{"formula": "amorphous Ga-Zn oxide (Ga:Zn = 1:2)", "case": "O atom (bonded to 1 Ga and 3 Zn; 2.98 Å from the defect) at an O vacancy holding one H (charge +1; as H on metal; the missing O was bonded to 4 Zn; nearest metals Zn at 1.7 Å, Zn at 1.9 Å, Zn at 2.1 Å, Zn at 2.4 Å and Zn at 3.4 Å)", "xc": "HSE06 on r2SCAN geometries", "remark": "such values missed their lab check; a learned potential made the glass", "quadrupole coupling C_Q of ¹⁷O [MHz]": -2.56}